bare (0001)-oriented β-Si3N4 surface, gain peak (mostly the C-H stretch of CH3 bonded to N) in the infrared difference spectrum (after less before, reacting groups only, field normal to the surface, 20 cm-1 line width) of the step Hf(NEtMe)4 → Hf(NEtMe)3* + NEtMe*, 1.5 nm² cell
functional: r²SCAN+rVV10
remark: such values missed their lab check in r2SCAN+rVV10; the product may have lower forms
harmonic wavenumber: 2664 cm-1

BaNi2P4 (Immm), r2SCAN structure, axes a < b < c
functional: GGA-PBEsol
product ρλ of resistivity and mean free path (constant mean free path, along a): 28.3 ×10⁻¹⁶ Ω m²
product ρλ of resistivity and mean free path (constant mean free path, along b): 16.4 ×10⁻¹⁶ Ω m²
product ρλ of resistivity and mean free path (constant mean free path, along c): 23.7 ×10⁻¹⁶ Ω m²
product ρλ of resistivity and mean free path (constant mean free path, from the conductivity's mean over directions): 21.6 ×10⁻¹⁶ Ω m²

bond scission of adsorbed SiI3N(CH3)2 that gives N(CH3)2* and SiI3* on Si-terminated MoSi2(112) with the tetragonal crystal structure
functional: optB88-vdW//rev-vdW-DF2
remark: the same calculation in rev-vdW-DF2 missed its lab check; only an estimate, as no saddle converged; further bonds break past the saddle
activation barrier from the adsorbed reactant: 0.55 eV
energy of the transition state relative to the gas-phase reactant: -0.73 eV

clean Cu(111) vs. methylated amorphous SiO2 as a proxy for SiOCH, with Si-CH3 and OH densities of 2.8 and 1.4 nm⁻², initial uptake of bis(cyclopentadienyl)cobalt after the inhibitor butanethiol (100 Pa; a layer with a one-molecule gap in each cell wherever it stays), precursor at 10 Pa
functional: transition-state theory on rev-vdW-DF2//r²SCAN+rVV10 (no better than guessing on published processes)
remark: this method missed its lab check on sticking probabilities; first steps on ideal surfaces, not a film's selectivity; one patch of a glass that a learned potential made; the slab may have a lower form; this approach missed its lab check on selectivity; uptake on Cu(111) is rough
log10 of the uptake rate on Cu(111) over that on SiOCH (150 °C): -11.1
log10 of the uptake rate on Cu(111) over that on SiOCH (250 °C): -10.1

Zr dopant on the Hf site at the 180° (010) domain wall in orthorhombic Pca2_1 Hf0.5Zr0.5O2, with the tetragonal pattern kept and the polar layers in register, cations ordered in planes that alternate along c, at -2% biaxial strain across the polar axis, charge 0, defect at (0, 0, 0) of the non-polar parent's cell, one defect per 53 Å² of wall, wall moving with oxygen staying in its cation tetrahedron
functional: r²SCAN+rVV10
remark: not checked against measurements
barrier for the same area of wall without the defect: 0.116 eV

fluorinated monoclinic HfO2(-111), with 18.3 F per nm², reaction Hf* + 4 F* + 2 CH3CN(g) → Hf vacancy + HfF4(CH3CN)2(g) at a top Hf atom (originally bonded to already come out onto the surface, 6.3 Å from its site, and has 6 F), in a rebuilt form of the surface, 1.31 nm² cell
functional: ωB97M-V//r²SCAN+rVV10
remark: not checked against measurements; the surface has many rebuilt forms, and lower ones may exist; the surface is metastable, as it has a lower form
overall reaction energy per atom removed: 1.59 eV

BHN(CH3)2/Mo(321)
functional: rev-vdW-DF2
shortest bond from adsorbate B to surface Mo: 2.26 Å
shortest bond from adsorbate H to surface Mo: 1.83 Å
shortest bond from adsorbate N to surface Mo: 2.25 Å
B-H bond length within the adsorbate: 1.34 Å
B-N bond length within the adsorbate: 1.53 Å
longest N-C bond length within the adsorbate: 1.48 Å

amorphous InGaZnO_x (In/Ga/Zn molar ratio 2/1/1), O atom (neighbours In at 2.01 Å (which has 4 O), In at 2.09 Å (5 O), In at 2.12 Å (5 O)), defect-free, quenched sample 1, 1 eV broadening, energy scale calibrated to ZnO's measured peak
functional: LAK with a full core hole on r²SCAN geometries
remark: not checked against measurements; a learned potential made the glass
peak cross-section of the O K-edge absorption (1st of 3 peaks): 0.84 Mb
peak cross-section of the O K-edge absorption (2nd of 3 peaks): 0.72 Mb
peak cross-section of the O K-edge absorption (3rd of 3 peaks): 0.80 Mb

H_i in a-In-Zn-O (In:Zn = 1:3), 153-atom sample no. 6, Fermi level at the conduction band minimum, against ½H2
functional: HISS
remark: a learned potential made the glass; the activation energy is too high, to judge by measurements; the highest saddle's energy is only estimated
lowest formation energy plus long-range migration barrier (charge +1): 0.40 eV

aluminum at the (11-22)[1-100] symmetric tilt grain boundary in hcp ruthenium, most stable site, one solute atom per 0.95 nm²
functional: r²SCAN
shortest Al-Ru distance from the solute: 2.63 Å
Bader charge of the Al solute: 1.96 e
Voronoi volume of the Al solute: 14.6 Å³

stack of α-In2Se3 (fourfold side down), α-In2Se3 (fourfold side up) and α-In2Se3 (fourfold side down) (bottom to top) in AbBcA BaCcB CaAbC stacking, sites lettered from the bottom, anions in capitals
functional: rev-vdW-DF2
remark: not checked against measurements
lattice constant (fixed at the lone layer's): 4.057 Å
interlayer binding energy (per interface): 16.49 meV/Å²
electrostatic potential step (vacuum above minus below): -1143.7 mV
out-of-plane 2D polarization (positive upward): -10.127 pC/m

stack of two identically oriented HfS2 monolayers arranged as AbC AbC, sites lettered from the bottom, anions in capitals
functional: r²SCAN+rVV10
remark: not checked against measurements
valence band maximum relative to the vacuum above (at Γ): -6.703 eV
share of the valence band maximum on layer 1 from the bottom: 50 %
share of the valence band maximum on layer 2 from the bottom: 50 %
conduction band minimum relative to the vacuum above (at M): -5.152 eV
share of the conduction band minimum on layer 1 from the bottom: 50 %
share of the conduction band minimum on layer 2 from the bottom: 50 %

RuCp2 adsorbed on a free monolayer of h-BN, coverage 0.74 per nm², intact
functional: ωB97M-V//r²SCAN+rVV10
remark: not checked against measurements
adsorption energy (negative if bound): -0.54 eV

pristine (100) face of TiN, ordered monolayer of the thiol C8H18S (R-SH → RS* + ½ H2, R = octyl), 3.74 molecules per nm², 1 per cell
functional: rev-vdW-DF2
remark: this kind of calculation missed its lab check; such tilts were far too large
tilt of the tails from the surface normal: 47 degrees

monoclinic (P21/c) Hf0.5Zr0.5O2 with In on 12.5% of the cation sites and compensating vacancies on 3.12% of the O sites, stress-free, one quasi-random Hf14Zr14In4O62 cell
functional: DFT-LDA
remark: not checked against measurements
mean optical permittivity: 5.02

InGaZnO4 (amorphous, low density, 5.53 g/cm³), Ga atom (bonded to 4 O at 1.83 to 1.88 Å), defect-free, quenched sample 5
functional: r²SCAN
remark: such values missed their lab check; a learned potential made the glass
quadrupole coupling C_Q of ⁷¹Ga: 13.6 MHz
field-gradient asymmetry η: 0.76